| compound | space group | case | theory | result |
|---|---|---|---|---|
| Mg<sub>3</sub>Sc<sub>4</sub>Ru(110) surface | P4/mmm | 11.4 Å film | r2SCAN | ⟨d<sub>NN</sub>⟩ 2.965 Å; slab thickness between the outermost nuclei 9.209 Å; shortest interatomic distance 2.597 Å |
| SnNi<sub>2</sub>Se<sub>3</sub>(0001) surface | P-3m1 | 10.1 Å film | r2SCAN | ⟨d<sub>NN</sub>⟩ 2.422 Å; slab thickness between the outermost nuclei 8.094 Å; shortest interatomic distance 2.363 Å |
| Zr<sub>2</sub>CoS<sub>4</sub>(010) surface | Cm | 5.4 Å film | PBEsol | ⟨d<sub>NN</sub>⟩ 2.283 Å; slab thickness between the outermost nuclei 4.125 Å; shortest interatomic distance 2.147 Å |
| KYbS2 | - | (11-20) film, about 8 Å thick, with Cs for the outermost K | PBEsol | ⟨d<sub>NN</sub>⟩ 2.744 Å; distance between the outermost atomic planes 7.197 Å; first-neighbor distance from a substitutional site to the film's host atoms 3.388 Å |
| BaSr<sub>2</sub>Zn | - | (110) film, about 8 Å thick (on the ordered crystal's own axes), with Ca for the outermost Ba | PBEsol | ⟨d<sub>NN</sub>⟩ 3.433 Å; distance between the outermost atomic planes 5.437 Å; first-neighbor distance from a substitutional site to the film's host atoms 3.893 Å |
| VMo3 | - | (010) film, about 9 Å thick ({110} on the underlying cubic axes), with Ti for the outermost V | PBEsol | ⟨d<sub>NN</sub>⟩ 2.629 Å; distance between the outermost atomic planes 6.562 Å; first-neighbor distance from a substitutional site to the film's host atoms 2.688 Å |
| Ga<sub>5</sub>Ge(010) surface | Cmmm | 11.9 Å film | r2SCAN | ⟨d<sub>NN</sub>⟩ 2.761 Å; slab thickness between the outermost nuclei 10.14 Å; shortest interatomic distance 2.740 Å |
| MgLaCu<sub>2</sub>(10-10) surface | P6<sub>3</sub>/mmc | 11.9 Å film | r2SCAN | ⟨d<sub>NN</sub>⟩ 2.690 Å; slab thickness between the outermost nuclei 10.04 Å; shortest interatomic distance 2.510 Å |
| Cd<sub>2</sub>HgSeTe<sub>2</sub>(010) surface | Cmc2<sub>1</sub> | 3.9 Å film | HSE06 | ⟨d<sub>NN</sub>⟩ 2.659 Å; slab thickness between the outermost nuclei 2.163 Å; shortest interatomic distance 2.598 Å |
| MgTiO<sub>3</sub>(100) surface | P-1 | 10.0 Å film | HSE06 | ⟨d<sub>NN</sub>⟩ 1.827 Å; slab thickness between the outermost nuclei 8.634 Å; shortest interatomic distance 1.738 Å |
| LaCrS<sub>3</sub>(001) surface | Pnma | 19.4 Å film | HSE06 | ⟨d<sub>NN</sub>⟩ 2.515 Å; slab thickness between the outermost nuclei 18.83 Å; shortest interatomic distance 2.379 Å |
| CuSn<sub>2</sub>(110) surface | Fm-3m | 11.3 Å film | r2SCAN | ⟨d<sub>NN</sub>⟩ 2.719 Å; slab thickness between the outermost nuclei 9.199 Å; shortest interatomic distance 2.624 Å |